DFT results

| Crystal | System | Theory | Nearest-neighbor O–Zr distance [angstrom] |
|---|---|---|---|
| O in place of one Si atom 5.3 Å below the Si-terminated ZrSi2(021) surface | axes c < a < b, O relaxes off the site | rev-vdW-DF2 | 2.39 |